When a Si-on-Al substitution (Si_{Al}) in ScAlCO (space group P63mc) (in the growth that favours it most) is calculated with r²SCAN with HSE06 band edges, the defect formation energy at the valence band maximum (q = +1) is -0.95 eV and the defect formation energy at the valence band maximum (q = 0) is 1.20 eV.